First-principles data

ReGe2 [I4/mmm] / r2SCAN meta-GGA / isotropic aggregate V$_{P}$ 5.040 km/s / polycrystalline transverse sound velocity 2.786 km/s / Debye temperature (elastic) 376.2 K
ordered MoS$_{0.5}$Se$_{1.5}$, atomically thin sheet / PBE0@PBE (remark: doubtful) / VBM depth below vacuum 6.2 eV
MgZn5O6 [P-3m1], -3% uniaxial strain along [11-20], other dimensions held / DFT (PBE) / directionally averaged hole effective mass (harmonic mean) 1.065 m0 / strain energy E$_{s}$ 8.484 meV atom⁻¹ / applied uniaxial stress (σ > 0 for tension) -8.907 GPa
vacancy-ordered double perovskite rubidium hexachlorozirconate / DFT (PBEsol) / formation energy -2.0 eV per atom
cristobalite-like GeSe2 [I-42d], -1.6% uniaxial strain along [100] / HSE06 hybrid DFT / theoretical E$_{g}$^dir 2.457 eV [measured: unstrained GeSe2 (P21/c): band gap = 2.5 eV (crystalline)]
ordered In$_{0.125}$Ga$_{0.375}$Al$_{0.5}$N [Cm], uniaxial strain ε = +0.5% along [001] / DFT (PBEsol) / directionally averaged hole effective mass (harmonic mean) 0.762 m0 / strain energy E$_{s}$ 0.224 meV atom⁻¹ / applied uniaxial stress (σ > 0 for tension) 1.374 GPa
Pb2TiSnO6 [Pmm2] / GW (G0W0 from PBE) / theoretical E$_{g}$^dir 3.349 eV
Hf1 S4 Se2 Sn2, atomically thin sheet, ε$_{biax}$ = -1.2% in plane / DFT (PBE) / mean nearest-neighbor separation 2.591 Å / z$_{max}$ − z$_{min}$ of the atomic positions 3.244 Å / shortest bond length from Se to its first coordination sphere 2.677 Å / d$_{max}$ from Se to its first coordination shell 2.761 Å